Computed values

Q: What does DFT (PBEsol) give for an isolated sheet of S2Si (on the lattice of GeS2)?
A: The electron effective mass m* is 0.31 m_e.

Q: What does DFT (PBE) give for CoSiV (F-43m) (-2% biaxial strain in the (001) plane)?
A: The electron effective mass m* is 0.28 m_e.

Q: What does DFT (LDA) give for Al3SbAs2 (P3m1) (-3% biaxial strain in the (0001) plane)?
A: The electron effective mass m* is 0.32 m_e.

Task: estimate the revPBE result for Si3GeO8 (P2).
Answer: electron effective mass m* 0.42 m_e